First-principles data

CaGaAlS4 [Cmcm, no. 63] / r2SCAN+rVV10 / calculated minimum direct band gap 2.056 eV
BaSb2Al2O7 [R32], +2.4% uniaxial strain along [11-20] / HSE06 / calculated minimum direct band gap 4.689 eV
silicon ditelluride [I-42d, no. 122], +1.6% strain along the [001] axis, no transverse cell relaxation / r2SCANh / calculated minimum direct band gap 2.279 eV
In4Se3S [R3m, no. 160], (0001)-plane biaxial strain: +2%, cell clamped out of plane / DD-r2SCANH / calculated minimum direct band gap 1.268 eV
Sr3Ca3SnS8 [R-3m, no. 166], -3% [11-20] uniaxial strain / HSE06 / calculated minimum direct band gap 1.978 eV
strontium metatantalate [C2/m, no. 12] / RS-DDH / calculated minimum direct band gap 6.728 eV [measured: SrTa2O6 (orthorhombic, Pnma): band gap 4.4 eV]
Na3Ca3P2Sb [P-62m, no. 189] / HSE06 / calculated minimum direct band gap 1.325 eV / harmonic mean of the directional hole effective masses 0.406 mₑ
CdHgZn2S4 [R3m], -4.5% uniaxial strain along [11-20], other dimensions held / HSE06 / calculated minimum direct band gap 1.599 eV / strain energy 14.87 meV/atom / uniaxial tensile stress (negative in compression) -4.745 GPa
ScIn2N3 [Cmc21], on the lattice of ScGa2N3 / r²SCAN / calculated minimum direct band gap 1.835 eV
calcium gallate [Fd-3m, no. 227] / HSE03 / calculated minimum direct band gap 4.339 eV
NbTe2Br2 [P-1] / r2SCAN+D3(BJ) / calculated minimum direct band gap 0.658 eV
Al2B3P4As [R3m, no. 160] / r2SCANh / calculated minimum direct band gap 2.278 eV
SnGe7Si4 [P1, no. 1], biaxially strained by +0.8% in the (001) plane / GFN1-xTB (tight binding) / calculated minimum direct band gap 0.304 eV
In2ScAl2N5 [R3m, no. 160], fixed In2GaAl2N5 cell / DSH / calculated minimum direct band gap 2.742 eV
cubic Na3Sb [Fm-3m], +2.25% biaxial strain in the (001) plane, other dimensions held / r²SCAN / calculated minimum direct band gap 1.016 eV [measured: unstrained Na3Sb (α, P63/mmc): band gap 1.1 eV]
YLu3S8 [P1, no. 1], fixed YSc3S8 cell / PBE0 / calculated minimum direct band gap 3.597 eV
Li4AgCl5 [R3m], +2% uniaxial strain along [1-100], other dimensions held / GW (G0W0 from PBEsol) / calculated minimum direct band gap 4.910 eV
Sc2GeO5 [Cmc2_1, no. 36], fixed Sc2SiO5 cell / PBEsol / calculated minimum direct band gap 3.623 eV
CaMg2H6 [P4/mmm, no. 123], biaxially strained by +2.4% in the (110) plane / HSE06 / calculated minimum direct band gap 3.471 eV
PdSeO4 [C2/c] / HSE06 / calculated minimum direct band gap 3.463 eV
Li2AlIrO4 [P2/m, no. 10], biaxially strained by -2% in the (100) plane / DSH / calculated minimum direct band gap 5.287 eV
Mg2TaN3 [C2/m, no. 12] / HSE06 / calculated minimum direct band gap 2.538 eV / harmonic mean of the directional hole effective masses 0.494 mₑ
fergusonite LuNbO4 [C2/c], +1% biaxial strain in the (001) plane / TASK / calculated minimum direct band gap 4.823 eV
Cs2TiBr5I [I4mm, no. 107], biaxially strained by +1% in the (110) plane / HSE06 / calculated minimum direct band gap 2.395 eV